Computed values

When the junction between Ga₀.₆₈₇₅In₀.₃₁₂₅As and Ga₀.₈₇₅In₀.₁₂₅As grown on In₀.₂₅Al₀.₇₅As(001) is calculated with HSE06 + spin-orbit coupling, the electron barrier from the first layer into the second is 0.124 eV, the hole barrier from the first layer into the second is -0.0224 eV, the computed first layer's gap is 0.801 eV and the computed second layer's gap is 0.903 eV.
We ran r²SCAN+rVV10 with HSE06 band edges on PbI₂(0001) [4H polytype] on top of RbDyO₂(0001) (remark: 4f levels left out) and found that its valence offset (film less substrate) is -2.17 eV and its conduction offset (film less substrate) is -5.01 eV.
We ran derived from HSE06 and from an estimate of the branch point (r²SCAN+rVV10) on BaCdPF (P4/nmm) and found that its shifted height of the branch point above the valence-band top is 0.28 eV.
We ran r²SCAN+rVV10 with HSE06 band edges on Pm-3m KMgF3(110) on Pnma La2TiO5(100), fit 3 and found that its valence offset (film less substrate) is -3.11 eV and its conduction offset (film less substrate) is 1.60 eV.